Formula; Space group; Theory; Remark; Bulk-to-shear modulus ratio; Compressional wave velocity [km s⁻¹]; Sound velocity v_T (shear mode) [km s⁻¹]; Mean sound speed [km s⁻¹]; Debye temperature [K]; Lower limit of lattice thermal conductivity [W m-1 K-1]
RbGdS2; R-3m; r²SCAN+rVV10; -; 1.63; 4.31; 2.51; 2.78; 274; 0.57
C7H5CuN6S; P2_1/c; r²SCAN+rVV10; -; 3.36; 3.97; 1.83; 2.06; 277; 0.86
Nd10S19; P4_2/n; DFT-r2SCAN; -; 1.83; 5.22; 2.93; 3.26; 344; 0.77
La2RhIr; Amm2; DFT-r2SCAN; metallic, and in good metals electrons carry most of the heat; 4.13; 3.39; 1.45; 1.64; 170; 0.42
C12H12Cl2CoN2; P-1; r²SCAN+rVV10; -; 3.36; 3.64; 1.68; 1.89; 256; 0.80
Sr5Mg4Ga4; I4/m; DFT-r2SCAN; metallic, and in good metals electrons carry most of the heat; 2.15; 3.80; 2.03; 2.27; 220; 0.46
Ca4NiCo3Si8O24; P1; r²SCAN+U; -; 1.84; 7.42; 4.17; 4.64; 619; 1.8
Sc3CuN; Cmcm; DFT-r2SCAN; metallic, and in good metals electrons carry most of the heat; 2.07; 6.41; 3.48; 3.88; 455; 1.2